Calculated properties

DFT (r2SCAN) gives FePd$_2$ [P$\bar{3}$m1, trigonal] a mean Bader atomic volume of iron of 11.3 Å3 and a mean Bader atomic volume of palladium of 15.6 Å3.
r2SCAN shifted to the HSE06 gap gives NaAlUO$_5$ [C2/c, monoclinic] an energy at which direct absorption first reaches 1 per micrometre of 4.34 eV, a computed absorption onset energy minus bandgap of 0.43 eV, an energy at which direct absorption first reaches 10 per micrometre of 4.60 eV, a coefficient of direct absorption for 589 nm light of 0.00 per μm and a photovoltaic efficiency limit of a 0.5 μm film from direct optical transitions of 0.0 %.
DFT (r2SCAN) predicts that SrIn2F8 [C2/m] has a K/G of 3.51, a longitudinal sound velocity of 5.02 km/s, a shear-wave speed c$_s$ of 2.28 km/s, a mean acoustic wave velocity of 2.57 km/s, a Debye temperature θ$_D$ of 333 K and a lower limit of lattice thermal conductivity of 1.0 W/mK.
DFT (r2SCAN) gives Li$_2$PtH$_6$ [Fm$\bar{3}$m, cubic] a principal EFG component V$_{zz}$ at the Li site of 0.00 ×10²¹ V/m², a principal EFG component V$_{zz}$ at the Pt site of 0.00 ×10²¹ V/m², a principal EFG component V$_{zz}$ at the H site of 1.28 ×10²¹ V/m², an EFG asymmetry (H) of 0.00, a H quadrupolar coupling constant C$_Q$ (absolute value) of 0.089 MHz and a highest NQR transition frequency for H of 0.067 MHz.